formula	case	functional	Bader charge on the reacting Mo atom in the transition state [e]	Bader charge on the reacting C atom in the transition state [e]	Bader charge on the reacting H atom in the transition state [e]
clean Mo(110) surface	reaction SiH3(NiPr2) → C6H16NSi* + H* (by C-H scission; SiH3(NiPr2) = (diisopropylamino)silane), 1.12 nm² of surface per supercell	r2SCAN+rVV10	0.26	-0.24	-0.19